| crystal | symmetry | theory | plasma frequency [eV] | rms Fermi velocity [×10⁵ m/s] | resistivity times mean free path [×10⁻¹⁶ Ω m²] | lowest plasma frequency [eV] | highest plasma frequency [eV] | resistivity times mean free path along best axis [×10⁻¹⁶ Ω m²] |
|---|---|---|---|---|---|---|---|---|
| Sr2Zn3Ga | #69 | r2SCAN meta-GGA | 4.31 | 5.44 | 16.0 | 3.20 | 4.80 | 13.0 |